Simulation summary

DFT-PBEsol predicts that AuAlTi₂O₆ (P4/mmm, #123) (at 9 GPa) has a cell volume per atom of 10 Å^3/atom.
rVV10 predicts that PdZrMoSe₆ (P3m1, #156) has a cell volume per atom of 23 Å^3/atom.
PET-OMat-S (machine-learned potential) predicts that LaFeGa3 (I4mm) (remark: doubtful: it relaxed to a cell whose proportions differ from the given one's by over 8%) has a cell volume per atom of 20 Å^3/atom.
DFT-PBEsol predicts that SrPdZnAsSb (P4/nmm) has a cell volume per atom of 22 Å^3/atom.